First-principles data

Task: estimate the r2SCAN result for a periodically ordered alloy containing 1 Mn_Ru per 16 Ru lattice sites in elemental ruthenium [P63/mmc] (neutral Ru15Mn cell of symmetry P-6m2, in tension along [0001], other stresses relaxed).
Answer: μ_tot (per 16-atom cell, 0% tensile strain) 0.91 μ_B, μ_tot (per 16-atom cell, 1% tensile strain) 0.86 μ_B, μ_tot (per 16-atom cell, 2.5% tensile strain) 0.79 μ_B, μ_tot (per 16-atom cell, 5% tensile strain) 0.73 μ_B, μ_tot (per 16-atom cell, 7.5% tensile strain) 0.76 μ_B and μ_tot (per 16-atom cell, 8.8% tensile strain) 0.77 μ_B

Task: estimate the PBEsol result for cobalt metal [P63/mmc] (in uniaxial strain normal to (11-20), lateral lattice held).
Answer: μ_tot (per 2-atom cell, 0% tensile strain) 3.14 μ_B, μ_tot (per 2-atom cell, 1.2% tensile strain) 3.16 μ_B, μ_tot (per 2-atom cell, 3% tensile strain) 3.18 μ_B, μ_tot (per 2-atom cell, 6% tensile strain) 3.23 μ_B and μ_tot (per 2-atom cell, 9% tensile strain) 3.28 μ_B